First-principles data

(10-10) CoPtCu4 surface (P-3m1), 13.5 Å film / HSE06 / work function 4.57 eV
(11-20) CaLaPd4Ge2 surface (P-6m2), 10.9 Å film / HSE06 / density of states within about 0.2 eV of the Fermi level 0.516 states/eV per atom